First-principles data

formula & case & functional & remark & maximum Gibbs energy rise from the reactants or any minimum to a later transition state at 25 °C [kJ mol⁻¹] \\
\hline
breaking of the Hf–O bond of cluster Hf(OH)3–OTi(OH)3 (model of doped or mixed HfO2) by HF2⁻ ions in water & 3 further explicit waters, etchant at 1 mol/L, an alternative to the lowest path found, a path on which the metal first binds the new group & PBE0-D3(BJ)/SMD//B3LYP-D4 & this method missed its lab check; the metal has fewer neighbors than in many solids, so may react far more easily than its film; the metal may hold too few waters; ωB97M-V's barriers on metals are below measured ones; forms with a further bridge, which can be much lower, were left out & 81.4 \\